First-principles data

optB88-vdW//rev-vdW-DF2 predicts that Co(tmeda)Cl2 adsorbed on Co/Si-terminated CoSi2(110) (tmeda: tetramethylethylenediamine) (remark: the same calculation in rev-vdW-DF2 missed its lab check; some starts fell apart, so it may be short-lived) has an adsorption energy (negative if bound) of -2.43 eV and a formation energy (against Co(s), CH4(g), NH3(g), HCl(g) and H2(g)) of 2.39 eV.
ωB97M-V//r2SCAN+rVV10 predicts that acetic acid adsorbed on bare zinc-blende ZnS(110) (coverage 0.82 per nm², intact) (remark: the same calculation in r2SCAN+rVV10 missed its lab check) has an adsorption energy (negative if bound) of -1.08 eV.
RPBE//rev-vdW-DF2 gives I adatom added to Ni/Si-terminated NiSi(111) precovered with I at 6.0 nm⁻² (A = 1.16 nm²) (remark: the same calculation in rev-vdW-DF2 missed its lab check on clean surfaces; the surface itself rearranges; the layer rearranges into a higher form than its reference, and a lower one may exist) an adsorption energy (negative if bound) of -0.68 eV and a change in adsorption energy from the clean surface (positive if weaker) of 1.65 eV.
r2SCAN+rVV10 gives MoCl5 adsorbed on bare Ni(111) (coverage 1.20 per nm², intact) (remark: this method missed its lab check) an adsorption energy (negative if bound) of -4.82 eV.